Calculated properties

According to PET-OMAD-S (machine-learned potential), CuAg7 (space group C2/m) (remark: without LO-TO splitting) has a top zone-centre optical mode of 190 1/cm.